B2GP-PLYP-D3(BJ)//ωB97X-D3(BJ) predicts that the F-loss channel forming NiF⁻ in DEA to gaseous NiF2 (remark: not checked against measurements; a ground state's spin is unsure) has a thermochemical threshold at 0 K of 3.73 eV.
CCSD(T)//ωB97X-D3(BJ) gives the gas-phase ion-pair formation e⁻ + In(OMe) → In⁺ + OCH3⁻ + e⁻ (remark: not checked against measurements) a thermochemical threshold at 0 K of 7.68 eV.
r²SCAN-D4//ωB97X-D3(BJ) gives the reaction SbH2(SH)(g) + e⁻ → SbH2⁺(g) + SH⁻(g) + e⁻ (remark: not checked against measurements) a thermochemical threshold at 0 K of 9.12 eV.
PBEsol + Landauer transport predicts that the Σ3 (22-1)/(001) [1-10] asymmetric tilt grain boundary in iridium, fcc phase (remark: the same calculation in r2SCAN missed its lab check) has an ASR (area-specific resistance) of 0.477 fΩ m², a mean electron reflectance with the (22-1) grain as the incident side of 48.1 %, a mean electron reflectance with the (001) grain as the incident side of 49.8 % and a G/A (Landauer) of 1.026 ×10¹⁵ S/m².
HSE06 predicts that an N vacancy near the SiO2/Si3N4 interface (6.2 Å into the amorphous Si3N4 from interface 2, at a site bonded to 3 Si) (remark: one site in one model; a metastable level; this method missed its lab check) has a Fermi level above the amorphous SiO2 VBM at which charge states -2 and -3 have equal formation energy of 5.57 eV and a (-2/-3) charge transition level below the CBM of amorphous SiO2 of 1.91 eV.
HSE06 gives a regular Si-Si bond with added 2 F near the interface of SiO2 on Si(001) (model 3) (1.6 Å into the Si from interface 1) (remark: one site in one model; shallow levels aren't counted) a stable charge state throughout the Si band gap of 0.00 e.
transition-state theory on optB88-vdW//r²SCAN+rVV10 gives the reaction Ru(tmm)(CO)3 → Ru(tmm)(CO)2* + CO (Ru(tmm)(CO)3 = tricarbonyl(trimethylenemethane)ruthenium) on Si(100)-(2×1) with two H per dimer, one on each dimer atom (1.18 nm² cell, gas at 10 Pa) (remark: r2SCAN+rVV10 missed its lab check on sticking probabilities; with estimated vibrations) a log10 of the site-normalized net reaction rate in s⁻¹ at 150 °C, with competing channels neglected of -12.7, a log10 of the site-normalized net reaction rate in s⁻¹ at 250 °C, with competing channels neglected of -10.2, a log10 of the site-normalized net reaction rate in s⁻¹ at 350 °C, with competing channels neglected of -8.4 and a log10 of the site-normalized net reaction rate in s⁻¹ at 450 °C, with competing channels neglected of -7.1.
LAK with a full core hole on r²SCAN geometries predicts that an O atom (neighbours Zn at 1.85 Å (which has 4 O), Zn at 1.96 Å (4 O), In at 2.04 Å (5 O)) in amorphous InGaZnO4 of low density (5.24 g/cm³) (defect-free, quenched sample 4, 1 eV broadening, energy scale calibrated to ZnO's measured peak) (remark: not checked against measurements; a learned potential made the glass) has an O K-edge XANES peak height (absolute cross section, peak 1 of 2) of 0.94 Mb and an O K-edge absorption cross section at the 2nd of 2 peaks of 0.47 Mb.
LDA predicts that Ga-doped wurtzite Al0.75Sc0.25N with Ga on 8.33% of cation sites ((0001) film at +3% biaxial strain, one quasi-random Al32Sc12Ga4N48 cell) (remark: the same calculation in r2SCAN+rVV10 missed its lab check) has a squared thickness-mode coupling factor k_t² of 34.9 %.
r2SCAN gives the 8 Ga atoms in amorphous InGaZnO_x (In/Ga/Zn molar ratio 5/1/3) (defect-free, quenched sample 1) (remark: such values missed their lab check; a learned potential made the glass) a ⁷¹Ga C_Q magnitude averaged over all sites of 16.7 MHz.
r2SCAN gives Pca2₁ HfO2 with 6.25% Sn on the cation sites ((111) film at +2% biaxial strain, one quasi-random Hf30Sn2O64 cell, single domain, axis 1 the long one and 3 along the polarization as counted from fluorite) (remark: not checked against measurements) an elastic constant C44 of 90 GPa, an elastic constant C55 of 54 GPa and an elastic constant C66 of 110 GPa.
a collision-limit estimate on ωB97M(2)//PBE0-D3(BJ) predicts that the gas-phase reaction AlCl2(StBu) → AlCl2 + StBu (remark: not checked against measurements) has a log10 of an upper bound on the high-pressure rate constant in s⁻¹ at 200 °C of -21.7, a log10 of an upper bound on the high-pressure rate constant in s⁻¹ at 300 °C of -14.5 and a log10 of an upper bound on the high-pressure rate constant in s⁻¹ at 400 °C of -9.4.